Formula; Case; Theory; Remark; Result
non-crystalline InGaZnO4 with 6.9 surface OH groups per square nanometer; MoO2Cl2 adsorbed, 1.16 nm² of surface per supercell; r2SCAN+rVV10; "one patch of a glass that a learned potential made; the adsorbed molecule has a nearly broken bond; the slab has a lower form"; "minimum interatomic distance between Mo of the adsorbed molecule and O of the substrate surface 2.00 Å; minimum interatomic distance between Cl of the adsorbed molecule and Ga of the substrate surface 2.28 Å; minimum interatomic distance between O of the adsorbed molecule and H of the substrate surface 1.82 Å; percentage elongation of the most stretched Mo-Cl bond of the adsorbate 22 %; net molecular charge in the adsorbed state (Bader partitioning) -0.16 e"
amorphous WO3 surface bearing 4.1 OH groups per square nanometer, a model of the native oxide on W metal; MoO2Cl2 adsorbed, 1.46 nm² of surface per supercell; r2SCAN+rVV10; one patch of a glass that a learned potential made; "minimum interatomic distance between Mo of the adsorbed molecule and O of the substrate surface 2.43 Å; minimum interatomic distance between Cl of the adsorbed molecule and H of the substrate surface 2.55 Å; net molecular charge in the adsorbed state (Bader partitioning) 0.00 e"
non-crystalline SiO2 with 4.1 surface OH groups per square nanometer; "MoO2Cl2 adsorbed on a full inhibitor layer of acetic acid (bound by AcOH + OH* → C2H3O2* + H2O; 3.4 per nm²), less one molecule per cell,, 1.45 nm² of surface per supercell"; r2SCAN+rVV10; "one patch of a glass that a learned potential made; the slab has a lower form"; "minimum interatomic distance between Mo of the adsorbed molecule and O of the substrate surface 2.43 Å; elevation of the precursor's Mo above the highest non-hydrogen atom of the undisturbed layer -1.4 Å; net molecular charge in the adsorbed state (Bader partitioning) -0.03 e"